Calculated properties

SevenNet-l3i5+D3(BJ) (machine-learned potential) predicts that LiZrNO (Pmmn, No. 59) (remark: doubtful: the cell is unstable against strain in DFT) has a bulk modulus of 127 GPa.

SevenNet-0 (machine-learned potential) gives RbCoSe2 (I-4m2) a lowest optical phonon at the zone centre (negative if imaginary) of 41.66 cm⁻¹.